With r²SCAN+rVV10, we obtain for cubic zinc sulfide (110) deposited on cubic boron nitride (110) a work of separation of 0.21 J/m², a shortest distance across of 2.05 Å and an interface dipole of -0.30 eV. Calculations on trigonal tantalum hemicarbide (0001) deposited on cubic niobium (111) with r²SCAN+rVV10 yield a work of separation of 4.22 J/m², a shortest distance across of 2.66 Å and a contact potential of 1.14 eV.